Simulation summary

ilmenite CdTiO₃ / G0W0@r²SCAN (with r²SCAN's spin-orbit coupling added) / theoretical Eg,dir − Eg (G0W0+SOC) 0.11 eV
AgZn2InS4 in I-4 / G0W0@r²SCAN (with r²SCAN's spin-orbit coupling added) / theoretical Eg,dir − Eg (G0W0+SOC) 0.00 eV
tetragonal Ag₂MgGeS₄ in I4̄, tetragonal / G0W0@r²SCAN (with r²SCAN's spin-orbit coupling added) / theoretical Eg,dir − Eg (G0W0+SOC) 0.00 eV
orthorhombic BaHgSe₂ in Pmc2₁, orthorhombic / G0W0@r²SCAN (with r²SCAN's spin-orbit coupling added) / theoretical Eg,dir − Eg (G0W0+SOC) 0.04 eV